Calculated properties

[binary-encounter-Bethe (BEB) theory on G0W0 levels//ωB97X-D3(BJ)] gaseous TiMeCl2, name: dichloro(methyl)titanium (remark: not checked against measurements): Maxwellian EII rate coefficient at kT_e = 2 eV = 3e-16 m³/s, Maxwellian EII rate coefficient at kT_e = 3 eV = 2.8e-15 m³/s, Maxwellian EII rate coefficient at kT_e = 5 eV = 1.9e-14 m³/s, Maxwellian EII rate coefficient at kT_e = 10 eV = 9.9e-14 m³/s
[r²SCAN+rVV10] lone Bi adatom on stepped Ti(0001) at the B step (triangular microfacet): E(step foot) − E(terrace) = -0.534 eV
[RPBE on r²SCAN geometries] dinickel silicide (Pnma), Ru incorporated on the Si sublattice, chemical potentials bounded by the elemental phases or spontaneous vacancy formation, competing compounds not considered (remark: not checked against measurements): solution energy of Ru under Ni-rich conditions, relative to bulk Ru = 1.33 eV, solution energy of Ru under Si-rich conditions, relative to bulk Ru = 2.87 eV
[r²SCAN ΔSCF on r²SCAN+rVV10 geometries] a-Si3N4 terminated by F (4.3 nm⁻²) and NH (4.3 nm⁻²), B atom (bonded to 3 Cl, and to N of the surface) of intact adsorbed BCl3, adsorbed at a surface density of 0.86 × 10¹⁴ per cm² (remark: its lab check passed, but had no case like this; one small patch, and a learned potential made the glass; the surface is metastable, as it has a lower form): B 1s binding energy (referenced to the vacuum level of the adsorbate-free surface, calibrated to one measured line) = 197.17 eV
[optB88-vdW on rev-vdW-DF2 geometries] H/Ge(111) (1 ML, on-top sites), ordered monolayer of the alkyne C8H6 (Ge-H* + R-C≡CH → Ge-CH=CHR*, R = phenyl), coverage 4.81 molecules nm⁻², 2 per surface cell (remark: this kind of calculation missed its lab check; such changes were mostly too negative): work function shift ΔΦ on coating (vacuum-level step, excluding band bending) = -1.01 eV
[r²SCAN] HfZrO4 (Pc), Al on Hf's site next to C on O's site, polar orthorhombic phase, Hf and Zr in alternate (001) planes, charge +3, at a 3-fold site of O, C1 symmetry, local vibrational mode: the 3rd highest of 3 (remark: may lie within the host's longitudinal optical band): fractional contribution to the kinetic energy of the mode from one oxygen atom located 1.30 Å from the defect carbon = 0.38, fractional contribution to the kinetic energy of the mode from one oxygen atom located 1.29 Å from the defect carbon = 0.36, fraction of the mode's kinetic energy localized on the defect's C atom = 0.18, fraction of the mode's kinetic energy localized on the defect's Al atom = 0.05
[HSE] magnesium aluminum oxide spinel, W incorporated on the Al sublattice (remark: spin-orbit coupling matters here, and is left out; less sure for a partly filled d or f shell; the host's gap may be too narrow): ε(-1/0) − E_v = 6.69 eV, E_c − ε(-1/0) = 0.49 eV
[r²SCAN on HSE06 geometries] β-gallia, complex of Ti incorporated on the Ga sublattice and Li incorporated on the Ga sublattice, charge +2, spin 3/2, on the Ga site with 4 O at a mean 1.84 Å and the Ga site with 6 O at a mean 2.00 Å, about Cs symmetry, nucleus: Ga with 6 O at 1.93 to 2.06 Å, 4.4 Å from the atom with the most spin, mean of 2 alike (remark: the ground state is unsure; the sign means little, as η is near 1): ⁶⁹Ga nuclear quadrupole coupling eQV_zz/h = 10.3 MHz